Computed values

Formula	Case	Functional	Shortest Mg–Ni interatomic distance involving the solute [Å]	Shortest Mg–Al interatomic distance involving the solute [Å]	Mg solute Voronoi volume [Å³]
NiAl (CsCl prototype), Σ3 (112)[1-10] symmetric tilt grain boundary, Mg on Ni site	most energetically favourable site, 1 impurity atom per 0.80 nm²	DFT-r2SCAN	2.43	2.58	13.4